1. Ge2Te3 [R-3m]: r2SCAN density of states within about 0.2 eV of the Fermi level 0.569 states/eV per atom
2. Nb2CrMn [Fm-3m], (110) surface, 8.6 Å film: r2SCAN density of states within about 0.2 eV of the Fermi level 0.708 states/eV per atom, spin polarisation near the Fermi level -34.99 %, largest spin moment on one atom 3.107 μB
3. intermetallic PdAu₂ [R-3m, no. 166], (11-20) slab, 8.5 Å slab: MS-PBEl density of states within about 0.2 eV of the Fermi level 0.527 states/eV per atom
4. hafnium nickel carbide Hf₂NiC [Cmcm, no. 63], (110) slab, 9.8 Å slab: WC density of states within about 0.2 eV of the Fermi level 0.623 states/eV per atom
5. intermetallic Ta₃WMn₂ [P4/mmm, no. 123], (101) slab, 11.7 Å slab: r2SCAN density of states within about 0.2 eV of the Fermi level 0.565 states/eV per atom, spin polarisation near the Fermi level 6.81 %, largest spin moment on one atom 4.126 μB
6. ScPtNiGa [P63mc], (10-10) surface, 14.4 Å film: SOGGA density of states within about 0.2 eV of the Fermi level 0.617 states/eV per atom
7. intermetallic RuCo₂CuAl₄ [I4/mmm, no. 139]: r2SCAN+rVV10 density of states within about 0.2 eV of the Fermi level 0.306 states/eV per atom
8. intermetallic RuIr₄ [I4/m, no. 87]: LDA (VWN) density of states within about 0.2 eV of the Fermi level 0.898 states/eV per atom
9. CrRh [P4/mmm], (110) surface, 9.2 Å film: HISS density of states within about 0.2 eV of the Fermi level 0.417 states/eV per atom, spin polarisation near the Fermi level 61.86 %, largest spin moment on one atom 4.017 μB
10. intermetallic TiNbMoAl [P4mm, no. 99]: v2-sregTM density of states within about 0.2 eV of the Fermi level 0.491 states/eV per atom, mean Fermi velocity 2.861 10⁵ m/s
11. lanthanum ruthenium silicide La₂RuSi [R3m, no. 160], (11-20) slab, 10.4 Å slab: MVS density of states within about 0.2 eV of the Fermi level 0.825 states/eV per atom
12. intermetallic La₃Cu₂Zn [P4/mmm, no. 123]: vdW-DF3-opt2 density of states within about 0.2 eV of the Fermi level 1.091 states/eV per atom
13. Ca3Mg3In2Ga, (10-10) film, about 14 Å thick (on the ordered crystal's own axes), with Sr for the outermost Ca: r2SCAN (remark: doubtful) density of states within about 0.2 eV of the Fermi level 0.550 states/eV per atom
14. calcium palladium aluminum silicide CaPdAlSi₂ [I-4m2, no. 119], (100) slab, 8.1 Å slab: r2SCAN (remark: doubtful) density of states within about 0.2 eV of the Fermi level 0.327 states/eV per atom
15. intermetallic FePt₅Zn₄ [P4/mmm, no. 123]: PBEsol+SOC density of states within about 0.2 eV of the Fermi level 0.392 states/eV per atom, largest spin moment on one atom 3.008 μB, largest orbital moment on one atom, in size 0.078 μB
16. tantalum molybdenum nitride Ta₂MoN₃ [Pmc2₁, no. 26], (010) slab, 8.9 Å slab: optPBE-vdW density of states within about 0.2 eV of the Fermi level 0.577 states/eV per atom
17. intermetallic NbAu₂Zn₃ [P4/mmm, no. 123]: WC density of states within about 0.2 eV of the Fermi level 0.407 states/eV per atom
18. Zr3W3N4 [C2], (100) surface, 15.7 Å film: HSE06 density of states within about 0.2 eV of the Fermi level 0.343 states/eV per atom
19. titanium cobalt sulfide Ti₆CoS₂ [P-62m, no. 189], (10-10) slab, 17.3 Å slab: PBEsol density of states within about 0.2 eV of the Fermi level 0.801 states/eV per atom, spin polarisation near the Fermi level 3.76 %, largest spin moment on one atom 0.446 μB
20. intermetallic Ag₃CuAl₃ [I4mm, no. 107], (110) slab, 4.2 Å slab: vdW-DF-cx (remark: doubtful) density of states within about 0.2 eV of the Fermi level 0.319 states/eV per atom
21. NiSeS [R-3m, no. 166]: r2SCAN+D3(BJ) density of states within about 0.2 eV of the Fermi level 0.439 states/eV per atom
22. intermetallic Au₅Ag₆Sn [Immm, no. 71], (001) slab, 12.3 Å slab: HSE06 (remark: doubtful) density of states within about 0.2 eV of the Fermi level 0.212 states/eV per atom
23. intermetallic Co₇Cu [Imm2, no. 44], (100) slab, 4.9 Å slab: PBEsol density of states within about 0.2 eV of the Fermi level 1.157 states/eV per atom, spin polarisation near the Fermi level -73.61 %, largest spin moment on one atom 1.906 μB
24. manganese iron boride MnFeB₃ [Cmcm, no. 63], (001) slab, 10.3 Å slab: HSE06 density of states within about 0.2 eV of the Fermi level 0.200 states/eV per atom, spin polarisation near the Fermi level 11.09 %, largest spin moment on one atom 3.400 μB